| Crystal | Space group | Case | Method | Minimum H-W distance [angstrom] | Minimum H-C distance [angstrom] | H offset from the nearest ideal W position [angstrom] |
|---|---|---|---|---|---|---|
| W2C | P-31m, #162 | interstitial H atom, ground-state configuration, H adjacent to 6 W and 2 C | DFT-r2SCAN | 2.12 | 2.42 | 2.11 |